Calculated properties

DFT-r2SCAN gives Ag5 Au4 Pt2 (P2/m, monoclinic) a formation energy per atom of 0.00 eV per atom.

r2SCAN+U+rVV10 predicts that TlFeCl3 (C2/c) has a formation energy per atom of -1.21 eV per atom.